With PBEsol on HSE06 geometries, we obtain for a Ga vacancy with added 2 H (charge +1; 2.1 Å into the amorphous InGaZnO4 from the interface; nearest its centre are H at 1.0 Å, H at 1.2 Å and O at 1.7 Å) in a stack of amorphous InGaZnO4 capped with amorphous SiO2 (remark: atoms' shifts narrowly missed their lab check; one small model of the interface; includes a wider rearrangement of the stack; an unsure alignment; atoms move off their sites) an initial-state In 3d binding energy shift due to the defect, for a single atom 2.8 Å from the defect centre of 0.21 eV, an initial-state Zn 2p binding energy shift due to the defect, for a single atom 2.8 Å from the defect centre of 0.59 eV, a defect-induced O 1s XPS binding energy shift in the initial-state approximation for the one atom of the lower-valued of 2 types located 3.2 Å from the center of the defect of 0.01 eV, an initial-state O 1s core-level shift (CLS) in binding energy due to the defect for a single atom at 3.2 Å from its centre (higher in value of 2 inequivalent sites there) of 1.04 eV, an initial-state Ga 2p binding energy shift due to the defect, for a single atom 3.3 Å from the defect centre of 0.16 eV and an initial-state O 1s binding energy shift due to the defect, for a single atom 3.5 Å from the defect centre of 2.06 eV.
Calculations on an O atom (bonded to 2 In and 1 Ga; 2.38 Å from the defect) at interstitial H (charge -1; as a hydroxyl; nearest metals Ga at 2.4 Å, In at 2.7 Å, In at 2.8 Å, Ga at 2.8 Å and In at 3.0 Å) in amorphous ternary oxide containing indium and gallium in a mole ratio of 2 to 1 with r²SCAN (remark: such values missed their lab check; a learned potential made the glass; it may ionize in a larger cell; metals trap two of the electrons, and in HSE06 such forms are almost never as stable as charge +1) yield a C_Q(¹⁷O) of 3.90 MHz and a η (EFG) of 0.27.
With r²SCAN, we obtain for aluminum-doped CdTe (F-43m) with a dopant concentration of 9.0×10²⁰ atoms/cm³ (6.25% of the cadmium replaced) (neutral dopants in a periodic supercell, lattice constants fixed at the undoped r2SCAN+rVV10 values, without SOC) (remark: the same calculation in HSE06 missed its lab check) a calculated ΔE_g (undoped host, same electron density, jellium background) of -0.020 eV.
Calculations on the transition state of the gas-phase ligand exchange Ir(acac)(cod) + BCl3 → Ir(cod)Cl + BCl2OC(CH3)(CHC(CH3)(O)) (singlet path, step 1 of 2; acac: acetylacetonate, cod: 1,5-cyclooctadiene) with ωB97X-D3(BJ) yield an imaginary frequency magnitude of 239 cm^-1 and a sum of Hirshfeld charges on the atoms of the first reactant of 0.11 e.
With r²SCAN on HSE06 geometries, we obtain for vanadium (V, which isn't a vacancy) on Ga's site in β-Ga2O3 [C2/m] (charge +1, spin 1/2, on the Ga site with 6 O at a mean 2.00 Å, about Cs symmetry, nucleus: Ga with 4 O at 1.83 to 1.88 Å, 3.47 Å from the atom with the most spin, mean of 2 alike) an e²qQ/h for ⁶⁹Ga of 17.3 MHz and a site spin magnetisation (Voronoi-cell integration) of 0.000 electrons.
With RPBE//r²SCAN+rVV10, we obtain for the reaction O-Co(C5H5)* + iPrOH → O-Co(OiPr)* + CpH (co-reactant's ligand exchange; following O-H* + CoCp2 → O-Co(C5H5)* + CpH; the grafted Co is bonded to one O and one OH of the surface) on SiO2(101) surface (α-cristobalite) bearing 4.9 OH/nm² as single silanols (1.63 nm² surface cell) (remark: not checked against measurements; a second program differs on some of this step's energies; the reference surface isn't in its lowest form; the reference surface relaxed to a lower form) a reaction energy with both reactants and products at infinite separation of 0.43 eV, a reaction energy from separated reactants to adsorbed products, before desorption of 0.24 eV and an energy needed to release the adsorbed product into the gas phase of 0.19 eV.
Calculations on Ta-site Ge in amorphous Ru37Ta37N26 (avg. over sites) with RPBE on r²SCAN geometries (remark: not checked against measurements; a learned potential made the glass; only 1 site gave a value; sites were chosen for an easy hop of the host's atom) yield an E_m (hop into adjacent Ta vacancy) of 0.56 eV.
Calculations on a wurtzite-phase Zn0.67Mg0.33O (0001) layer between two grounded B-terminated ZrB2 (0001) contacts (thickness 8 cation layers, zigzag-chain ordering of the minority cation, ZrB2 in the AlB2 structure strained to the film's in-plane lattice, single domain, abrupt interfaces) with PBEsol on r²SCAN+rVV10 geometries (remark: not checked against measurements; carriers spilled into the film in r2SCAN+rVV10, so barriers and fields reflect a pinned band edge, not the interface) yield an electric field across the film thickness (negative when opposing the polarisation) of 10.6 MV/cm.
With LAK on r²SCAN+rVV10 geometries, we obtain for 2H-phase WS2 (P63/mmc) with 4.17% Fe-for-W substitution (dopant concentration 7.7×10²⁰ cm⁻³) (bulk layered compound, periodically repeated neutral dopant, undoped r2SCAN+rVV10 lattice parameters, site symmetry -6m2, scalar-relativistic) (remark: not checked against measurements; another form is close in energy, and other methods may prefer it; the valence band edge is ill-defined) a shift of the lowest majority-spin VBM-derived level upon doping of -0.253 eV, a spectral weight (SW) of the lowest-energy majority-spin level arising from VBM splitting of 60 %, an energy of the second-lowest majority-spin VBM-derived level relative to the undoped VBM of 0.609 eV and a spectral weight of the next-to-lowest majority-spin level formed by the splitting of the top of the valence band of 35 %.
Calculations on an O atom (of a hydroxyl; neighbours In at 2.15 Å (which has 6 O), In at 2.19 Å (6 O), In at 2.48 Å (6 O); H at 0.964 Å; 0.96 Å from the defect) at interstitial H (charge +1; as a hydroxyl; nearest metals In at 2.6 Å, Zn at 2.7 Å, In at 2.8 Å, Ga at 3.0 Å and In at 3.1 Å) in low-density amorphous structure of InGaZnO4 at 5.53 grams per cubic centimetre (1 eV smearing, energy calibration from the experimental ZnO peak position) with r²SCAN with a full core hole (remark: not checked against measurements; a learned potential made the glass) yield an O K-edge absorption intensity at the top of peak 1 of 2 (as a cross section) of 1.44 Mb and an O K-edge absorption cross section at the 2nd of 2 peaks of 0.89 Mb.
With HSE06 at r²SCAN's lattice, we obtain for a pair made of Si on the Al site and an Al vacancy in theta-alumina (C_2h-symmetric defect with net charge -2) a ⟨d(Si–O)⟩ over 2 O neighbors of the defect Si of 1.739 Å.
With r²SCAN, we obtain for interstitial H next to interstitial H in zinc-blende CdTe [F-43m] (charge 0, D2d symmetry, atom: the other of the defect's two H, with 1 H as neighbours) (remark: nearly free or unstable along this axis, and far from harmonic) a lowest eigenvalue of the single-atom Hessian (all other atoms frozen) of 0.25 eV/Å².
With r²SCAN+rVV10, we obtain for the reaction SiF4(g) → SiF3* + F* (dissociative adsorption) at neighbouring atoms of two dimers in one row (bare Si and bare Si) on otherwise H-covered Si(001)-2×1 (2.36 nm² cell) (remark: not checked against measurements) a ΔE_ads before reaction (negative if bound) of -0.26 eV and an energy of reaction, from isolated reactants to product of -2.05 eV.
With r²SCAN+rVV10, we obtain for the band of the Si-N stretch of NH bonded to Hf and two Si (one mode per cell) at the reacting site after the step N-H* + Hf(NMe2)4 → N-Hf(NMe2)3* + HNMe2 on a-Si3N4 with NH2 and NH surface densities of 4.3 and 4.3 nm⁻² (cell area 1.2 nm²) (remark: such values missed their lab check in r2SCAN+rVV10; one small patch, and a learned potential made the glass; the product may have lower forms) a harmonic normal-mode frequency of 788 cm^-1 and a harmonic wavenumber after deuteration (H → D) of 769 cm^-1.
Calculations on the etch step HF(g) → F (on 1 Zr) + H (on 1 O) (HF splitting its H-F bond, starting over Zr and O) on hydroxylated monoclinic ZrO2(-111) at 2.3 terminal OH nm⁻², 2.3 bridging OH nm⁻² and 2.3 H2O nm⁻² (1.33 nm² surface cell) with r²SCAN+rVV10 (remark: charges from the smooth valence density) yield a combined Bader charge at the saddle point of the atoms originally in the gas phase of -0.11 e and an overall Bader (AIM) charge on the atoms of gas-phase origin with the products adsorbed on the surface of -0.09 e.
With r²SCAN-D4/SMD//B3LYP-D4, we obtain for H3PO4-assisted hydrolysis of the Ge–Si bond in the SiGe cluster model Ge(OH)3-SiH3 in aqueous solution (1 M etchant, +3 explicit H2O, direct reaction, no adduct formed) (remark: this method missed its lab check; the change with temperature is unreliable; ωB97M-V's barriers for Ge and SiGe are far above those from measured etch rates) a log10 of the per-bond transition state theory rate in s⁻¹ at 80 °C in 1 M etchant of -13.9 and a log10 of the per-bond transition state theory rate in s⁻¹ at 160 °C in 1 M etchant of -10.8.
With a mean-field microkinetic model on r²SCAN+rVV10//rev-vdW-DF2 (worse than guessing on published processes), we obtain for thermal ALD of CoSi2 on Co/Si-terminated CoSi2(110) from Co(iPr-amd)2, then SiH4, then H2 (doses: 10 Pa for 2 s then 100 Pa for 10 s then 100 Pa for 10 s, with 5 s purges, iPr-amd: N,N'-diisopropylacetamidinate) (remark: this model missed its lab check; the precursor already loosens a ligand as it lands; the model has no sink for the precursor's carbon, so any that stays limits growth; the precursor may be bound too weakly, as this method favours another spin; no growth of CoSi2, with solid Si3N4 favoured; that may be false, as this functional puts deposition too far uphill) a net Co gain per ALD cycle at a substrate temperature of 400 °C of 0.12 atoms/nm² and a net Si gain per ALD cycle at a substrate temperature of 400 °C of 0.24 atoms/nm².
Calculations on a pair made of Y on the Hf site and an O vacancy in polar orthorhombic hafnium oxide [#29] (ground-state structure at each charge state q) with HSE (remark: not checked against measurements) yield an E_f(strained) − E_f(unstrained) for q = +1 at E_F = E_VBM, hydrostatic ΔV/V_0 = -1.5% of 105 meV, an E_f(strained) − E_f(unstrained) for q = +1 at E_F = E_VBM, hydrostatic ΔV/V_0 = +1.5% of -111 meV, a change in defect formation energy at -2% biaxial strain in the (001) plane for charge state +1, with the Fermi level at the VBM of 101 meV, a change in defect formation energy at +2% biaxial strain in the (001) plane for charge state +1, with the Fermi level at the VBM of -132 meV, a strain-induced shift in formation energy for charge state q = +1 with E_F at the valence band maximum, uniaxial stress along [100], ε = -1% of 31 meV and a strain-induced shift in formation energy for charge state q = +1 with E_F at the valence band maximum, uniaxial stress along [100], ε = +1% of -37 meV.
With GGA-PBEsol, we obtain for polar orthorhombic (Pca21) Hf0.5Zr0.5O2 with Ca on 6.25% of the cation sites and compensating vacancies on 3.12% of the O sites ((111) film at 0% biaxial strain, one quasi-random Hf15Zr15Ca2O62 cell, uniform polarization reversal with oxygen crossing the cation planes, through Pbcm) (remark: the same calculation in r2SCAN+rVV10 missed its lab check; real films switch at far lower fields) a homogeneous-switching coercive field from the path's steepest slope, forward of 18.8 MV/cm and an intrinsic coercive field for backward switching, from the steepest slope of the energy path of 18.1 MV/cm.
With optB88-vdW//rev-vdW-DF2, we obtain for an adsorbed H atom on the Al-terminated Al3Ti(110) surface precovered with 3.6 CH3CH(CH3)O/nm² (surface cell area 1.4 nm²) (remark: the same calculation in rev-vdW-DF2 missed its lab check on clean surfaces) a formation energy w.r.t. H2 gas of -0.35 eV and a change in adsorption energy relative to the clean surface (positive = weaker binding) of -0.21 eV.
Calculations on the reaction Mo(N(CH3)2)4* + H* → Mo(N(CH3)2)3* + HN(CH3)2* on Si-terminated Mo5Si3(110) with optB88-vdW//rev-vdW-DF2 (remark: this method puts whole depositions too far uphill) yield a reaction energy with each species adsorbed separately of -0.63 eV.
Calculations on the reaction H2* → 2 H* on Al-terminated θ-CuAl2(001) precovered with 7.5 I per nm² (surface cell area 1.46 nm²) with r²SCAN+rVV10//rev-vdW-DF2 (remark: not checked against measurements; the surface itself rearranges; may include a further rebuilding of the surface) yield a reaction energy with each species adsorbed separately of 0.08 eV.
With r²SCAN on r²SCAN+rVV10 geometries, we obtain for a freestanding anatase-phase (I41/amd) TiO2 nanosheet with (101) faces and 6 cation layers (dopants in the second cation layer: 1 Al for Ti and 1 interstitial H in a bare 2×1 cell of 39 Å²) (remark: not checked against measurements) a solution energy (taking up corundum and H2O and giving off rutile TiO2) of 0.031 eV per Al and a vacuum-level step change ΔΔE_vac (doped minus undoped, dopant side minus opposite side) of -0.12 eV.
Calculations on Nb migration by the vacancy mechanism in Mo3Si [Pm-3n] (on Mo's site, paired with a vacancy of Mo) with r²SCAN yield a Bader charge on Nb in the most stable configuration of 0.96 e, a magnetic moment of Nb in the lowest-energy state of 0 μB, a defect-induced volume change upon relaxation, lowest-energy state of -3.7 Å3, a nearest niobium-molybdenum separation in the lowest-energy state of 2.59 Å and a nearest niobium-silicon separation in the lowest-energy state of 2.67 Å.